With PBE, we obtain for TiNbN2 (space group Fd-3m, cubic) a ΔH_f of -1.35 eV atom⁻¹.
Calculations on FeCoO2 (space group P3m1, trigonal) with PBEsol yield a ΔH_f of -0.74 eV atom⁻¹.